DFT results

ordered Sn0.25Ge0.75 (#115), Pb at infinite dilution by r²SCAN => lead heat of solution 0.43 eV, ΔH_sol(Pb) at saturation 0.43 eV, misfit volume of Pb 16.3 Å³